[PBE+D3] cubic indium arsenide [No. 216]: νTO(Γ) = 209 cm-1; vs measured: zone-centre TO phonon 217 cm⁻¹ (zincblende)
[DFT-PBEsol] epsilon-tellurium tetraiodide: volume per atom = 41.1 Å³/atom